Computed values

| formula | case | method | remark | 2D density of Sc(film)···Ti(electrode) close contacts [per nm²] | smallest interatomic separation between film-side Sc and electrode-side Ti [Å] | mean contact distance between the film's scandium and the electrode's titanium atoms [Å] |
|---|---|---|---|---|---|---|
| short-circuited TiN(111)/Al0.67Sc0.33N(0001)/TiN(111) capacitor with a wurtzite film and Ti-terminated electrodes | 8 cation planes thick, ordered alloy with zigzag chains of the rarer cation, rock-salt TiN strained to fit the film, single domain, with Mg in place of all the outermost cations at its top interface, polarized toward the top interface, at the interface that the polarization points away from | r2SCAN+rVV10 | not checked against measurements; the electrode is strained by up to 5.6%; an interface reacted | 14.5 | 2.68 | 3.17 |